Simulation summary

At the MS2 level, Cs$_2$PbSnI$_6$ in P4/mmm (remark: doubtful: it includes the strain energy of another functional's geometry) shows a formation energy of -1.12 eV per atom.
According to DFT (PBEsol), ordered CdS$_{0.5}$Se$_{0.5}$ in Cm (Cm order with 44% unlike pairs) (remark: doubtful: it includes the strain energy of another functional's geometry) has a formation energy of -0.58 eV per atom.
At the DFT (PBEsol) level, BaSrPb$_2$O$_6$ in Pmma (Pmma order with 67% unlike pairs) shows a formation energy of -1.79 eV per atom.
According to rev-vdW-DF2, Ge$_2$Ga$_2$Te$_5$ in P$\bar{3}$m1 has a formation energy of -0.13 eV per atom.
According to PET-OMat-S (machine-learned potential), TiCoNiSi$_6$ in P3m1 has a formation energy of -0.37 eV per atom.
According to DFT (PBEsol), LaYHf2O7 in Imma has a formation energy of -3.69 eV per atom.
At the PET-OMAD-S (machine-learned potential) level, GaSbBN3 in P3m1 shows a formation energy of 0.05 eV per atom.
According to DFT (PBE), ordered ZnS$_{0.5}$Se$_{0.5}$ in P$\bar{4}$m2 has a formation energy of -0.76 eV per atom.
According to RPBE, MnFe2Ni9 in P-3m1 (remark: doubtful: it includes the strain energy of another functional's geometry) has a formation energy of -0.12 eV per atom.
According to revPBE, GaAlNP in Pmm2 (remark: doubtful: it includes the strain energy of another functional's geometry) has a formation energy of -0.38 eV per atom.
At the rev-vdW-DF2 level, ScSbSeTe$_2$ in R3m shows a formation energy of -0.78 eV per atom.
According to DFT (PBEsol), HfSnS$_4$ in P$\bar{4}$m2 has a formation energy of -0.82 eV per atom.